Computed values

We ran ωB97M-V//ωB97X-D3(BJ) on the gas-phase ion-pair formation e⁻ + CHClI → CClI⁺ + H⁻ + e⁻ (remark: not checked against measurements) and found that its Eth (thermochemical, 0 K) is 11.62 eV.

We ran r2SCAN-D4//ωB97X-D3(BJ) on the gas-phase dissociative electron attachment e⁻ + VMe → V + CH3⁻ (remark: not checked against measurements; a ground state's spin is unsure) and found that its Eth (thermochemical, 0 K) is 2.86 eV.

We ran r2SCAN-D4//ωB97X-D3(BJ) on the gas-phase ion-pair formation e⁻ + PhNO2 → Ph⁺ + NO2⁻ + e⁻ (parent molecule: nitrobenzene) (remark: not checked against measurements) and found that its Eth (thermochemical, 0 K) is 9.17 eV.

We ran PBE0-D3(BJ)//ωB97X-D3(BJ) on gas-phase dissociative ionisation to a cation made up of loosely bound fragments (GeH₂(SiH₃) + e⁻ → GeH₂⁺ + SiH₃ + 2e⁻) (remark: not checked against measurements) and found that its Eth (thermochemical, 0 K) is 10.96 eV.

When dissociative ionization of gaseous GeF(OH) to GeF⁺ + OH + 2e⁻ by electron impact is calculated with CCSD(T)//ωB97X-D3(BJ) (remark: not checked against measurements), the Eth (thermochemical, 0 K) is 12.15 eV.

We ran r2SCAN-D4//ωB97X-D3(BJ) on the gas-phase electron-impact dissociative ionization CHF₂CF₂ + e⁻ → H⁺ + C₂F₄ + 2e⁻ (parent molecule: 1,1,2,2-tetrafluoroethyl radical) (remark: not checked against measurements) and found that its Eth (thermochemical, 0 K) is 15.84 eV.

When the reaction WO₂(NH₂)(g) + e⁻ → WO(NH₂)⁻(g) + O(g) is calculated with ωB97M-V//ωB97X-D3(BJ) (remark: not checked against measurements; a ground state's spin is unsure), the Eth (thermochemical, 0 K) is 6.05 eV.

We ran r2SCAN-D4//ωB97X-D3(BJ) on the gas-phase dissociative electron attachment e⁻ + ZrCl(OEt) → ZrCl + OEt⁻ (remark: not checked against measurements; a ground state's spin is unsure) and found that its Eth (thermochemical, 0 K) is 3.48 eV.